DFT results

- MoNbSi (Pnma, No. 62): WC DOS within ~0.4 eV of EF 0.690 states/eV per atom
- Sc3Ti5N8 (R-3m): PBEsol DOS within ~0.4 eV of EF 0.346 states/eV per atom
- Al3Cu10Ni (P3m1, No. 156), pressurized to 16 GPa: LDA (remark: doubtful) DOS within ~0.4 eV of EF 0.379 states/eV per atom
- La2CuO4 (Cmce), +1.5% uniaxial strain along [010]: r2SCAN DOS within ~0.4 eV of EF 0.136 states/eV per atom, energy relative to the unstrained structure 1.687 meV/atom, stress along the uniaxial loading direction (positive for tension) 2.812 GPa
- MnSc6TeSe (P-62m, No. 189): r2SCAN DOS within ~0.4 eV of EF 0.762 states/eV per atom, spin polarization around the Fermi energy 16.51 %, maximum local spin moment 3.197 Bohr magnetons
- Ti2Pt3S5Se5 (P3m1): MS-B86bl DOS within ~0.4 eV of EF 0.230 states/eV per atom
- Pd10Mn (C2/m, No. 12): MS-B86bl DOS within ~0.4 eV of EF 1.227 states/eV per atom, spin polarization around the Fermi energy -2.63 %, maximum local spin moment 4.051 Bohr magnetons
- PtNb3S8 (P-3m1, No. 164): vdW-DF2 DOS within ~0.4 eV of EF 0.515 states/eV per atom
- AlFeCo7Ta3 (P3m1, No. 156): AM05 DOS within ~0.4 eV of EF 1.356 states/eV per atom, spin polarization around the Fermi energy -9.90 %, maximum local spin moment 1.757 Bohr magnetons
- Ga3In3PSb5 (Pmm2, No. 25): LDA DOS within ~0.4 eV of EF 0.421 states/eV per atom
- Bi4Se3 (R-3m, No. 166), cell parameters taken from Sb4Se3: r²SCAN+D3(BJ) DOS within ~0.4 eV of EF 0.150 states/eV per atom
- Ni13Pd3 (P-6m2, No. 187), pressurized to 5 GPa: PBEsol DOS within ~0.4 eV of EF 1.550 states/eV per atom, spin polarization around the Fermi energy -62.23 %, maximum local spin moment 0.708 Bohr magnetons
- ZrCaN2 (P4/mmm, No. 123), P2/m ordering, 67% unlike pairs: r2SCAN DOS within ~0.4 eV of EF 0.140 states/eV per atom, relative energy E_rel (reference: R-3m ordering) 264.4 meV/atom
- Li14MnCuO9 (P3), +1% biaxial strain in the (0001) plane: r²SCAN+rVV10 (remark: doubtful: the run may have ended in a false, metastable or unconverged electronic or spin state) DOS within ~0.4 eV of EF 0.292 states/eV per atom, spin polarization around the Fermi energy -8.38 %, maximum local spin moment 3.590 Bohr magnetons
- Rh8HfAg3 (P3m1, No. 156): HSE06 DOS within ~0.4 eV of EF 0.552 states/eV per atom
- Nb15Cr (Cmmm): SOGGA DOS within ~0.4 eV of EF 1.358 states/eV per atom
- Ni6Sc4SiGe (P-3m1, No. 164), under uniaxial strain of +1.6% in the [11-20] direction: WC DOS within ~0.4 eV of EF 0.641 states/eV per atom
- Cr10WMo (P-1, No. 2): OFR2 DOS within ~0.4 eV of EF 0.755 states/eV per atom
- Pt3TaSe8 (C2/m, No. 12), pressurized to 4 GPa: LDA DOS within ~0.4 eV of EF 0.353 states/eV per atom
- MoTlOF2 (P4/mmm), P4/mmm order: HSE06 (remark: doubtful: the k-mesh, or the interpolation on it, may be too coarse) DOS within ~0.4 eV of EF 0.166 states/eV per atom, spin polarization around the Fermi energy -0.21 %, maximum local spin moment 0.643 Bohr magnetons
- Fe4ZrHf (P-3m1, No. 164), cell parameters taken from HfTiFe4: LDA DOS within ~0.4 eV of EF 1.187 states/eV per atom, spin polarization around the Fermi energy -10.77 %, maximum local spin moment 1.469 Bohr magnetons
- SnGe3Si10 (R3m, No. 160), biaxially strained by +2% in the (0001) plane, cell otherwise fixed: PBEsol DOS within ~0.4 eV of EF 0.091 states/eV per atom, energy relative to the unstrained structure 9.978 meV/atom, ⟨σ∥⟩ (tension positive) 3.683 GPa
- LuCoAl4 (Cmcm): r2SCAN DOS within ~0.4 eV of EF 0.350 states/eV per atom
- 4Hc-TaSe2 (P63mc): r2SCAN DOS within ~0.4 eV of EF 0.635 states/eV per atom
- AlFe4Co8Si3 (Pm-3m, No. 221): r2SCAN DOS within ~0.4 eV of EF 0.264 states/eV per atom, spin polarization around the Fermi energy 20.48 %, maximum local spin moment 3.045 Bohr magnetons
- GaPdCa (P21/c, No. 14): HISS DOS within ~0.4 eV of EF 0.286 states/eV per atom
- FeTa4P (P4/mcc, No. 124), biaxially strained by +2.4% in the (001) plane, cell otherwise fixed: PBEsol DOS within ~0.4 eV of EF 0.879 states/eV per atom, energy relative to the unstrained structure 28.71 meV/atom, ⟨σ∥⟩ (tension positive) 11.92 GPa
- Au4S3 (I41/amd, No. 141): r2SCAN DOS within ~0.4 eV of EF 0.422 states/eV per atom
- Co2BiF9 (P321, No. 150): rSCAN DOS within ~0.4 eV of EF 0.521 states/eV per atom, spin polarization around the Fermi energy -96.60 %, maximum local spin moment 3.217 Bohr magnetons
- PtNi4 (I4/mmm), spins ferromagnetic: v2-sregTM DOS within ~0.4 eV of EF 1.283 states/eV per atom, spin polarization around the Fermi energy -62.94 %, maximum local spin moment 0.706 Bohr magnetons
- C6H3I2NTe3 (P-1): PBEsol DOS within ~0.4 eV of EF 0.120 states/eV per atom
- Si3Nb4N7 (R-3m, No. 166), pressurized to 6 GPa: r2SCAN DOS within ~0.4 eV of EF 0.373 states/eV per atom